Compound; Symmetry; System; Theory; Result
TiCo2IrSi5; P3m1; +1% biaxial strain in the (0001) plane, other dimensions held; rSCAN; average DOS within approximately ±0.2 eV of the Fermi level 0.491 states/eV per atom
O₅PdRaSr₂; Immm, orthorhombic; ε_[010] = +1.6%, uniaxial; v2-sregTM; average DOS within approximately ±0.2 eV of the Fermi level 0.241 states/eV per atom
β-ZrSi; Cmcm; -1% uniaxial strain along [001]; r²SCAN+D3(BJ); "average DOS within approximately ±0.2 eV of the Fermi level 0.248 states/eV per atom; mean carrier speed at the Fermi energy 5.265 10⁵ m/s; elastic strain energy 1.122 meV/atom; σ (uniaxial, tension positive) -2.107 GPa"
1T-PtSe2; P-3m1; +2.25% biaxial strain in the (0001) plane, other dimensions held; r2SCAN; "average DOS within approximately ±0.2 eV of the Fermi level 0.150 states/eV per atom; mean carrier speed at the Fermi energy 3.390 10⁵ m/s"
Ti₄W₅; P3̄m1, trigonal; +1% (101̄0) biaxial strain; HSE06; "average DOS within approximately ±0.2 eV of the Fermi level 0.918 states/eV per atom; elastic strain energy 2.863 meV/atom; average of the two in-plane principal stresses (tension taken as positive) 2.908 GPa"
ordered BaMg₀.₇₅Zn₀.₂₅; P4/mmm, tetragonal; -; PBEsol; average DOS within approximately ±0.2 eV of the Fermi level 0.828 states/eV per atom
AuCa₄Pd₂; R3̄m, rhombohedral; -; r²SCAN-L; average DOS within approximately ±0.2 eV of the Fermi level 0.438 states/eV per atom
Co₂Ta; Cmcm, orthorhombic; at the lattice parameters of TaRh₂; PBEsol; "average DOS within approximately ±0.2 eV of the Fermi level 1.154 states/eV per atom; near-E_F spin polarization -33.49 %; largest on-site spin moment 0.588 Bohr magnetons"
Y3PSb2; P-3m1; +1.5% biaxial strain in the (0001) plane, other dimensions held; PBEsol; "average DOS within approximately ±0.2 eV of the Fermi level 0.177 states/eV per atom; elastic strain energy 5.696 meV/atom; average of the two in-plane principal stresses (tension taken as positive) 2.279 GPa"
Al₂CoMn; P4/mmm, tetragonal; -; LDA; "average DOS within approximately ±0.2 eV of the Fermi level 0.686 states/eV per atom; mean carrier speed at the Fermi energy 3.131 10⁵ m/s; near-E_F spin polarization -57.39 %; largest on-site spin moment 1.444 Bohr magnetons"
Cr2Ru; Fd-3m; -; AM05; average DOS within approximately ±0.2 eV of the Fermi level 0.767 states/eV per atom
FeB-type MnB; Pnma; -; AM05; "average DOS within approximately ±0.2 eV of the Fermi level 0.611 states/eV per atom; near-E_F spin polarization 32.09 %; largest on-site spin moment 1.782 Bohr magnetons"